formula; space group; functional; E_f [eV/atom]
NaLiLu2O4; R-3m; hybrid DFT (HSE06); -2.91
tetragonal U2IrC2; I4/mmm; DFT-PBE; -0.34